First-principles data

We ran PBEsol+D3 on Al2Ga4Te3S3 (Cm) and found that its calculated bandgap is 1.50 eV.

When a neutral Nb-site vacancy (site 1 of 3) in C2 Nb5 (P-1) (28-atom cell) is calculated with hybrid DFT (HSE06), the electronic DOS in a window of about ±0.4 eV centered on the Fermi energy is 0.501 states/eV per atom.

When Cs1 F6 Mg1 Mn1 Rb1 (Pmmm) is calculated with DFT (PBEsol), the incompressibility is 71 GPa.

We ran DFT (r2SCAN) on Ag1 Ge1 In1 S4 (I-4) and found that its a-axis lattice constant is 5.914 Å and its lattice parameter c is 9.939 Å.

We ran HSE12s+SOC on a film with its surfaces parallel to the (100) planes of Ge1 O4 Ti1 (about 9 Å thick (on the ordered crystal's own axes)) and found that its calculated bandgap is 4.50 eV.

When the Cu1 Pd3 Zn1 (001) surface (Cmcm) (8.1 Å film) is calculated with DFT (r2SCAN), the electronic DOS in a window of about ±0.2 eV centered on the Fermi energy is 0.389 states/eV per atom.

When K5 P2 Rb1 (P3m1) is calculated with hybrid DFT (HSE06), the calculated min. direct gap is 0.850 eV.

When Ca2 Ir1 Zn6 (P-3m1) is calculated with LDA+SOC, the cell volume per atom is 16.6 Å^3/atom.

We ran hybrid DFT (HSE06) on neutral Ir on the Y site (5-fold site) in Ir3 Y5 (Cc) (32-atom cell, Y-rich) (remark: doubtful: it includes the strain energy of another functional's geometry) and found that its E_f is 3.95 eV.

We ran DFT (r2SCAN) on S-site As (4-fold site) in Cu1 S2 Y1 (Pnma) (1 in 16) (remark: doubtful: the moment doesn't fit the electron count, so bands are partly filled on this k-mesh) and found that its calculated widest band gap in the vicinity of the Fermi level is 1.403 eV and its calculated energy separation between the highest filled and lowest empty states is 0.000 eV.

When the (010) surface of Sr2ZnGeN (P21/m) (9.4 Å film) is calculated with hybrid DFT (HSE06), the electronic DOS in a window of about ±0.2 eV centered on the Fermi energy is 0.518 states/eV per atom.

When the Fe2 Ni5 (100) surface (C2/c) (10.9 Å film) is calculated with DFT (r2SCAN), the calculated bandgap is 0.00 eV.

When the Co1 O3 Te1 (001) surface (Pnma) (5.3 Å film) is calculated with r2SCAN+rVV10 (remark: not the ground state; doubtful: it includes the strain energy of another functional's geometry), the surface formation energy is 0.62 J/m^2.

When Ti-site Nb (site 2 of 3) in In6 Ti5 (C2/m) (1 in 15) is calculated with DFT (PBEsol), the a-axis lattice constant is 8.471 Å, the b-axis lattice constant is 13.17 Å, the lattice parameter c is 4.527 Å, the mean distance between the dopant and its 10 nearest neighbours is 2.909 Å and the per-atom volume change ΔV/V_0 is 0.243 %.

When Zn-site Li in N4 Ta2 Zn1 (I41/amd) (1 in 4) is calculated with OFR2 (remark: doubtful), the total spin magnetic moment of the cell is 0.323 μB and the highest spin magnetic moment among all atomic sites is 0.024 μB.

When Rh-site Au (site 1 of 3) in Ir1 Pt4 Rh5 (P4/mmm) (20% Au) is calculated with DFT (PBEsol), the electronic DOS in a window of about ±0.4 eV centered on the Fermi energy is 1.394 states/eV per atom.

We ran DFT (r2SCAN) on a neutral Pd-site vacancy (14-fold site) in Ga4 Pd8 Y1 (C2/m) (26-atom cell) and found that its electronic DOS in a window of about ±0.4 eV centered on the Fermi energy is 0.397 states/eV per atom.

When Al2 Ca1 Zn2 (I4/mmm) is calculated with hybrid DFT (HSE06), the electronic DOS in a window of about ±0.2 eV centered on the Fermi energy is 0.299 states/eV per atom.

When the Au3 Ni4 (101) surface (I4/mmm) (8.2 Å film) is calculated with DFT (r2SCAN), the electronic DOS in a window of about ±0.2 eV centered on the Fermi energy is 0.666 states/eV per atom, the spin polarization around the Fermi energy is -50.05 % and the highest spin magnetic moment among all atomic sites is 0.946 μB.

When S substituting for N in Ti4C3N (Pm-3m) (1 in 4) is calculated with DFT (LDA), the electronic DOS in a window of about ±0.4 eV centered on the Fermi energy is 0.282 states/eV per atom.

When Ga-site Si in L12 Fe3Ga (1 in 8) is calculated with DFT (PBEsol), the electronic DOS in a window of about ±0.4 eV centered on the Fermi energy is 0.663 states/eV per atom, the spin polarization around the Fermi energy is -17.60 %, the total spin magnetic moment of the cell is 54.46 μB and the highest spin magnetic moment among all atomic sites is 2.348 μB.

When the Co1 Fe2 Ni2 (10-11) surface (R-3m) (8.5 Å film) is calculated with DFT (r2SCAN), the spin polarization around the Fermi energy is -62.07 % and the highest spin magnetic moment among all atomic sites is 3.147 μB.

We ran DFT (PBEsol) on Ge-site Pd in chalcopyrite MgGeP2 (1 in 10) and found that its substitution energy is 1.66 eV.

We ran BEEF-vdW on Se-site Te (next to 2 Ir and 1 Ni) in Ir1 Ni1 Se4 (C2/m) (1 in 24) and found that its electronic DOS in a window of about ±0.4 eV centered on the Fermi energy is 0.521 states/eV per atom.